When KTeOF3 (P42/n) is calculated with DFT (r2SCAN), the rms displacement along one axis at 0 K (K) is 0.066 Å, the rms displacement along one axis at 0 K (Te) is 0.039 Å, the rms displacement along one axis at 0 K (O) is 0.062 Å and the rms displacement along one axis at 0 K (F) is 0.076 Å.